Calculated properties

## HfTiO4 in P21/c, (010) surface, 9.5 Å film
r2SCAN meta-GGA results
E_vac − E_CBM: 4.63 eV

## rhombohedral B4N3P in R-3m, no. 166, ultrathin sheet, 5-layer-thick film
r²SCAN+D3(BJ) results
remark: doubtful
E_vac − E_CBM: 2.93 eV